Calculated properties

film of F-43m GaAs(110) on P-3m1 Ba3MgNb2O9(11-20) by r2SCAN+rVV10 with HSE06 band edges => valence-band offset (GaAs minus Ba3MgNb2O9) 3.51 eV, conduction-band offset (GaAs minus Ba3MgNb2O9) 0.553 eV
film of R-3m CaCN2(01-12) on R-3m Ca2AsI(10-14) by r2SCAN+rVV10 with HSE06 band edges => valence-band offset (CaCN2 minus Ca2AsI) -1.80 eV, conduction-band offset (CaCN2 minus Ca2AsI) 0.953 eV
Pnnm In4Se3(010) on P21/c As2S3(010) by r2SCAN+rVV10 with HSE06 band edges => valence-band offset (In4Se3 minus As2S3) 1.90 eV, conduction-band offset (In4Se3 minus As2S3) -0.185 eV
film of P-3m1 MgI2(0001) on Fd-3m Ge(111) by r2SCAN+rVV10 with HSE06 band edges => valence-band offset (MgI2 minus Ge) -2.10 eV, conduction-band offset (MgI2 minus Ge) 1.36 eV